DFT results

Calculations on the calcium cobalt hydride Ca2CoH4 in No. 139 with r2SCAN yield a ΔEf of -0.5 eV atom⁻¹.
Calculations on Mn3C2N in No. 187 with r2SCAN yield a ΔEf of 0.1 eV atom⁻¹.
Calculations on the strontium niobium tungsten telluride SrNbWTe5 in No. 1 with r2SCAN yield a ΔEf of -0.7 eV atom⁻¹.
Calculations on Ir2O3 in Pm with r2SCAN yield a ΔEf of -0.8 eV atom⁻¹.
Calculations on ZrSbF7 in Cmme with r²SCAN+rVV10 yield a ΔEf of -3.3 eV atom⁻¹.
With r2SCAN, we obtain for the copper iridium oxide CuIr2O5 in No. 51 a ΔEf of -0.8 eV atom⁻¹.
Calculations on the yttrium magnesium gold oxide YMgAuO3 in No. 14 with r2SCAN yield a ΔEf of -2.5 eV atom⁻¹.
Calculations on the yttrium aluminum oxide Y6Al2O in No. 225 with r2SCAN yield a ΔEf of -0.9 eV atom⁻¹.
With r2SCAN, we obtain for the indium niobium oxide InNb3O6 in No. 2 a ΔEf of -2.4 eV atom⁻¹.
With r2SCAN, we obtain for SrFeAlGe2 in P3m1 a ΔEf of -0.3 eV atom⁻¹.
Calculations on the copper tin phosphide CuSnP in No. 164 with r²SCAN+rVV10 yield a ΔEf of 0.0 eV atom⁻¹.
Calculations on the silver phosphide Ag4P3 in No. 2 with r²SCAN+rVV10 yield a ΔEf of 0.0 eV atom⁻¹.
With r2SCAN, we obtain for V3BC2 in No. 5 a ΔEf of -0.7 eV atom⁻¹.
With r²SCAN+rVV10, we obtain for HfIrSiTe6 in P2/m a ΔEf of -0.5 eV atom⁻¹.
With r2SCAN, we obtain for Mg3B6C8 in No. 15 a ΔEf of -0.2 eV atom⁻¹.
Calculations on RaRhCuH6 in P212121 with r2SCAN yield a ΔEf of -0.4 eV atom⁻¹.
Calculations on the vanadium oxide VO in No. 59 with r²SCAN+U yield a ΔEf of -2.1 eV atom⁻¹. As measured, VO (face-centred cubic, Fm-3m) has a formation enthalpy of -431.8 kJ/mol (298 K).
With r²SCAN+rVV10, we obtain for the bismuth ruthenium oxide BiRuO5 in No. 2 (nonmagnetic calculation) a ΔEf of -1.0 eV atom⁻¹.
Calculations on Zn2Sb2S5 in No. 6 with r²SCAN+rVV10 yield a ΔEf of -0.6 eV atom⁻¹.
Calculations on YTaF8 in P-1 with HSE06+D3 yield a ΔEf of -3.7 eV atom⁻¹.
Calculations on the titanium tungsten sulfide TiWS4 in No. 8 (nonmagnetic calculation) with r²SCAN+rVV10 yield a ΔEf of -1.1 eV atom⁻¹.
With r2SCAN, we obtain for the sodium samarium uranium oxide NaSmUO5 in No. 2 a ΔEf of -3.3 eV atom⁻¹.
With r2SCAN, we obtain for the titanium indium germanide TiIn2Ge in No. 14 a ΔEf of -0.3 eV atom⁻¹.
With r²SCAN+U, we obtain for Li4Co3CrO8 in R-3m a ΔEf of -1.9 eV atom⁻¹.
With r2SCAN, we obtain for the yttrium scandium phosphide Y3ScP4 in No. 166 a ΔEf of -1.8 eV atom⁻¹.
With r2SCAN, we obtain for Li6O2(O2) in No. 10 a ΔEf of -1.8 eV atom⁻¹.
With r²SCAN+rVV10, we obtain for Au2WTe4 in I-42m a ΔEf of 0.0 eV atom⁻¹.
Calculations on the calcium thulium manganese carbide CaTm3Mn4C4 in No. 115 with r2SCAN yield a ΔEf of -0.3 eV atom⁻¹.
With r2SCAN, we obtain for Sn29Si31Bi10 in No. 143 (nonmagnetic calculation) a ΔEf of 0.1 eV atom⁻¹.
Calculations on SrGeO2 in No. 85 with r2SCAN yield a ΔEf of -2.0 eV atom⁻¹.
Calculations on the thorium osmium telluride Th2OsTe in No. 194 with r²SCAN+rVV10 yield a ΔEf of -0.9 eV atom⁻¹.
With r²SCAN+U+rVV10, we obtain for Ni16O15(OH)2 in No. 164 a ΔEf of -1.2 eV atom⁻¹.